Formula	Case	Method	Remark	Result
the gas-phase ligand exchange RhCl3 + BBr3 → RhBrCl2 + BBr2Cl	-	ωB97M-V//ωB97X-D3(BJ)	not checked against measurements; a ground state's spin is unsure	enthalpy of reaction at 298 K -36.1 kJ mol⁻¹; ΔG of reaction at 100 °C and 1 bar -42.1 kJ mol⁻¹; ΔG of reaction at 200 °C and 1 bar -43.6 kJ mol⁻¹; ΔG of reaction at 300 °C and 1 bar -45.1 kJ mol⁻¹; ΔG of reaction at 400 °C and 1 bar -46.7 kJ mol⁻¹
gas-phase ligand exchange via proton transfer Ga(CH3)3 + HN(CH3)2 → Ga(N(CH3)2)(CH3)2 + CH4	-	ωB97M-V//ωB97X-D3(BJ)	-	enthalpy of reaction at 298 K -68.1 kJ mol⁻¹; ΔG of reaction at 100 °C and 1 bar -54.5 kJ mol⁻¹; ΔG of reaction at 200 °C and 1 bar -51.0 kJ mol⁻¹; ΔG of reaction at 300 °C and 1 bar -47.6 kJ mol⁻¹; ΔG of reaction at 400 °C and 1 bar -44.2 kJ mol⁻¹
gas-phase reaction VOCl3 + CH3OH → VO(CH3O)Cl2 + HCl	-	PBE0-D3(BJ)//ωB97X-D3(BJ)	the same calculation in ωB97M-V missed its lab check on transition metals' reaction enthalpies	enthalpy of reaction at 298 K -20.3 kJ mol⁻¹
the gas-phase protolysis BBr3 + CH3CH2OH → BBr2OCH2CH3 + HBr	-	PW6B95-D3(BJ)//ωB97X-D3(BJ)	-	enthalpy of reaction at 298 K -81.8 kJ mol⁻¹
gas-phase reaction Si(CH3)4 + PH3 → CH3Si(CH3)2PH2 + CH4	-	PW6B95-D3(BJ)//ωB97X-D3(BJ)	-	enthalpy of reaction at 298 K -25.7 kJ mol⁻¹
the gas-phase oxidative addition Ru(CH3)Cp(CO) + H2O → RuH(CH3)Cp(OH)(CO)	-	ωB97M-V//ωB97X-D3(BJ)	this method missed its lab check on transition metals' reaction enthalpies; the path may end in a higher isomer of the product	enthalpy of reaction at 298 K 13.7 kJ mol⁻¹; ΔG of reaction at 100 °C and 1 bar 73.4 kJ mol⁻¹; ΔG of reaction at 200 °C and 1 bar 89.4 kJ mol⁻¹; ΔG of reaction at 300 °C and 1 bar 105.1 kJ mol⁻¹; ΔG of reaction at 400 °C and 1 bar 120.7 kJ mol⁻¹
the gas-phase protolysis MoI4 + CH3OH → Mo(CH3O)I3 + HI	-	PBE0-D3(BJ)//ωB97X-D3(BJ)	the same calculation in ωB97M-V missed its lab check on transition metals' reaction enthalpies	enthalpy of reaction at 298 K 29.7 kJ mol⁻¹
gas-phase oxidative addition Ir(hfac)(CO)2 + HI -> IrH(hfac)I(CO)2 (hfac = hexafluoroacetylacetonate)	hfac: hexafluoroacetylacetonate	r2SCAN-D4//ωB97X-D3(BJ)	the same calculation in ωB97M-V missed its lab check on transition metals' reaction enthalpies; the path may end in a higher isomer of the product	enthalpy of reaction at 298 K -69.5 kJ mol⁻¹
gas-phase protolysis WHCp2(OH) + H2O → WCp2(OH)2 + H2	-	r2SCAN-D4//ωB97X-D3(BJ)	the same calculation in ωB97M-V missed its lab check on transition metals' reaction enthalpies	enthalpy of reaction at 298 K -9.0 kJ mol⁻¹
the gas-phase ligand exchange RuF5 + SiCl4 → RuClF4 + SiCl3F	-	CCSD(T)//ωB97X-D3(BJ)	not checked against measurements	enthalpy of reaction at 298 K -126.0 kJ mol⁻¹
gas-phase ligand-exchange reaction GeCl(CH3)3 + Al(CH3)3 → Ge(CH3)4 + Al(CH3)2Cl	-	ωB97M-V//ωB97X-D3(BJ)	not checked against measurements	enthalpy of reaction at 298 K -65.0 kJ mol⁻¹; ΔG of reaction at 100 °C and 1 bar -61.6 kJ mol⁻¹; ΔG of reaction at 200 °C and 1 bar -61.0 kJ mol⁻¹; ΔG of reaction at 300 °C and 1 bar -60.4 kJ mol⁻¹; ΔG of reaction at 400 °C and 1 bar -59.8 kJ mol⁻¹
the gas-phase protolysis SiCl(CH3)2(OCH3) + CH3OH → SiCl(CH3)(OCH3)2 + CH4	-	ωB97M-V//ωB97X-D3(BJ)	-	enthalpy of reaction at 298 K -114.1 kJ mol⁻¹; ΔG of reaction at 100 °C and 1 bar -103.7 kJ mol⁻¹; ΔG of reaction at 200 °C and 1 bar -100.3 kJ mol⁻¹; ΔG of reaction at 300 °C and 1 bar -96.7 kJ mol⁻¹; ΔG of reaction at 400 °C and 1 bar -92.9 kJ mol⁻¹
gas-phase formation of CrO2(SiCl3)Cl and HCl from CrO2Cl2 and SiHCl3 by silylation	-	PW6B95-D3(BJ)//ωB97X-D3(BJ)	not checked against measurements; a species has a lower, rearranged form	enthalpy of reaction at 298 K 44.4 kJ mol⁻¹
gas-phase reaction Hf(NH2)2F2 + NH3 → Hf(NH2)3F + HF	-	PBE0-D3(BJ)//ωB97X-D3(BJ)	the same calculation in ωB97M-V missed its lab check on transition metals' reaction enthalpies	enthalpy of reaction at 298 K 112.0 kJ mol⁻¹
the gas-phase oxidative addition NbCp(CO)3 + HI → NbHCpI(CO)3	-	PW6B95-D3(BJ)//ωB97X-D3(BJ)	the same calculation in ωB97M-V missed its lab check on transition metals' reaction enthalpies	enthalpy of reaction at 298 K -190.7 kJ mol⁻¹
oxidative addition Pt(PF3)3(g) + CH3CH2I(g) → Pt(C2H5)I(PF3)3(g)	-	ωB97M-V//ωB97X-D3(BJ)	this method missed its lab check on transition metals' reaction enthalpies; the path may end in a higher isomer of the product	enthalpy of reaction at 298 K -46.3 kJ mol⁻¹; ΔG of reaction at 100 °C and 1 bar 25.0 kJ mol⁻¹; ΔG of reaction at 200 °C and 1 bar 44.7 kJ mol⁻¹; ΔG of reaction at 300 °C and 1 bar 64.3 kJ mol⁻¹; ΔG of reaction at 400 °C and 1 bar 83.7 kJ mol⁻¹